Simulation summary

Crystal  Method  Nearest surface Mo distance from adsorbate C [Å]  Nearest surface Mo distance from adsorbate H [Å]  Nearest surface Mo distance from adsorbate N [Å]  Length of the C–H bond in the adsorbed state [Å]  Length of the C–N bond in the adsorbed state [Å]  Longest N-H bond length in the adsorbate [Å]
Mo(110) with adsorbed CHNH$_{2}$  rev-vdW-DF2  2.13  2.03  2.24  1.16  1.44  1.03